First-principles data

Task: estimate the r2SCAN on HSE06 geometries result for a vanadium dopant on an In site in bixbyite In2O3 in Ia-3 (charge +1, spin 1/2, on the In site with 6 O at a mean 2.19 Å, about C2 symmetry, nucleus: In with 6 O at 2.11 to 2.26 Å, 3.83 Å from the atom with the most spin, mean of 2 alike) (remark: the isotropic part lacks core polarization).
Answer: indium-115 isotropic HFC constant 28.7 MHz and axial component of the ¹¹⁵In hyperfine tensor, (A∥ − a_iso)/2 0.63 MHz